DFT results

L12 Fe3Ni (ε_biax = -3.6% in the (111) plane) was studied in DFT (PBEsol), where its a-axis length equals 3.416 angstrom, its volumetric mass density equals 9.441 g/cc, its nearest-neighbor distance averaged over all atoms equals 2.374 angstrom, its shortest Fe nearest-neighbour distance equals 2.374 angstrom, its largest Fe–ligand distance in the first coordination shell equals 2.456 angstrom and its strain perpendicular to the (111) plane equals 1.304 %.
Within LAK, LaBiSc2O6 (No. 123) (remark: doubtful: it includes the strain energy of another functional's geometry) is found to have a formation enthalpy of -3.00 eV per atom.